r²SCAN predicts that Na2UTiSe4 [#10] has an absolute local spin moment on U including SOC of 2.15 μ_B, an absolute local spin moment on Ti including SOC of 1.28 μ_B and a net μ_spin (SOC) of 3.90 μB per formula unit. r²SCAN+U predicts that Rb2Ni2TeO6 [#12] has an absolute local spin moment on Ni including SOC of 1.70 μ_B. r²SCAN predicts that Mn5Pd4Au [#123] has an absolute local spin moment on Mn including SOC of 4.14 μ_B. r²SCAN+rVV10 gives Tl2OsBr2Cl4 [C2/m] an absolute local spin moment on Os including SOC of 1.04 μ_B. r²SCAN+rVV10 gives K2CrSb2S6 [C2/m] an absolute local spin moment on Cr including SOC of 2.64 μ_B and a net μ_spin (SOC) of 2.41 μB per formula unit. r²SCAN+U predicts that PbCdMnF6 [#163] has an absolute local spin moment on Mn including SOC of 4.27 μ_B and a net μ_spin (SOC) of 5.00 μB per formula unit. r²SCAN gives NbCrIr6 [#187] an absolute local spin moment on Cr including SOC of 2.22 μ_B. r²SCAN gives LiEu2IrO6 [#14] an absolute local spin moment on Eu including SOC of 6.10 μ_B, an absolute local spin moment on Ir including SOC of 0.91 μ_B, an absolute local spin moment on O including SOC of 0.18 μ_B and a net μ_spin (SOC) of 10.11 μB per formula unit. r²SCAN+U gives K4CeAc3O8 [#166] an absolute local spin moment on Ce including SOC of 0.93 μ_B and a net μ_spin (SOC) of 0.99 μB per formula unit. r²SCAN+U predicts that In2CrSbO8 [#65] has an absolute local spin moment on Cr including SOC of 1.08 μ_B. r²SCAN predicts that Ag3OsBr2F6 [C2/m] has an absolute local spin moment on Os including SOC of 1.34 μ_B. r²SCAN predicts that CePuIr2P2 [#164] has an absolute local spin moment on Ce including SOC of 0.45 μ_B and an absolute local spin moment on Pu including SOC of 4.31 μ_B. r²SCAN+U predicts that Cs2Np2O7 [#12] has an absolute local spin moment on Np including SOC of 0.80 μ_B. r²SCAN+U gives Na2ScPuO6 [#148] an absolute local spin moment on Pu including SOC of 1.12 μ_B. r²SCAN+rVV10 gives Rb2CaPaS4 [P2/m] an absolute local spin moment on Pa including SOC of 0.84 μ_B. r²SCAN predicts that Hf3Zr3VBi2 [#189] has an absolute local spin moment on V including SOC of 0.85 μ_B and a net μ_spin (SOC) of 1.07 μB per formula unit. r²SCAN+rVV10 predicts that ZrV2Te6 [#12] has an absolute local spin moment on V including SOC of 1.76 μ_B and a net μ_spin (SOC) of 3.22 μB per formula unit. r²SCAN+U gives cubic Ni3B7O13I boracite an absolute local spin moment on Ni including SOC of 1.69 μ_B. r²SCAN+rVV10 gives Ga2PaCl8 [C2/m] an absolute local spin moment on Pa including SOC of 0.85 μ_B and a net μ_spin (SOC) of 0.94 μB per formula unit. r²SCAN+U gives CsNpCl6 [R-3m] an absolute local spin moment on Np including SOC of 2.04 μ_B. r²SCAN gives Cr2Ni9Sb [P4/mmm] an absolute local spin moment on Cr including SOC of 2.57 μ_B and a net μ_spin (SOC) of 4.98 μB per formula unit. r²SCAN+rVV10 predicts that TlCuScCl6 [#5] has an absolute local spin moment on Cu including SOC of 0.57 μ_B. r²SCAN+U gives Rb3AcPu2O9 [#5] an absolute local spin moment on Pu including SOC of 1.84 μ_B. r²SCAN+U gives Sr2MnWO6 [#12] an absolute local spin moment on Mn including SOC of 4.19 μ_B. r²SCAN predicts that Ba2CuMgSb2F14 [#2] has an absolute local spin moment on Cu including SOC of 0.76 μ_B and a net μ_spin (SOC) of 1.00 μB per formula unit. r²SCAN+rVV10 gives Fr2RbEuCl6 [#166] an absolute local spin moment on Eu including SOC of 6.07 μ_B and a net μ_spin (SOC) of 5.98 μB per formula unit. r²SCAN+U gives NaSrNpCl6 [#163] an absolute local spin moment on Np including SOC of 3.57 μ_B and a net μ_spin (SOC) of 3.88 μB per formula unit. r²SCAN predicts that RbKOs2O8 [#119] has an absolute local spin moment on Os including SOC of 0.30 μ_B and a net μ_spin (SOC) of 1.96 μB per formula unit. r²SCAN gives V6NiAu [#200] an absolute local spin moment on V including SOC of 0.77 μ_B. r²SCAN+U gives SrNpO3 [Imma] an absolute local spin moment on Np including SOC of 2.47 μ_B. r²SCAN gives Al2PuCmO6 [#8] an absolute local spin moment on Pu including SOC of 4.30 μ_B, a magnitude of the Cm spin magnetic moment with spin-orbit coupling of 6.27 μ_B and a net μ_spin (SOC) of 1.98 μB per formula unit. r²SCAN predicts that Sc5In2Sb [#140] has an absolute local spin moment on Sc including SOC of 0.30 μ_B and a net μ_spin (SOC) of 2.36 μB per formula unit.